DFT results

We ran LAK on Si on Ti's site in a stack of monoclinic HfO2(010) between TiN(001) electrodes with 7.5 more O per nm² (outermost electrode layer at interface 1, site coordinated by 5 N + 1 O, 9.4×10¹³ cm⁻²) (remark: one site in one model) and found that its Bader charge of the Si atom is 3.20 e.